Calculated properties

1. Ba2Lu2O5 (P4/mmm), at 4 GPa: MACE-MPA-0 (machine-learned potential) mean atomic volume 16.9 A^3/atom